Computed values

r²SCAN predicts that the La-Rh-Al compound La₅Rh₃Al₂ (I2₁3) has a normalized volume derivative of the magnetic moment, (V/M)(dM/dV) of 1.72 and a K of 68.0 GPa.
r²SCAN gives the Mn-Co-Rh-Ga compound MnCoRh₄Ga₂ (P4/mmm) a normalized volume derivative of the magnetic moment, (V/M)(dM/dV) of 0.22 and a K of 211 GPa.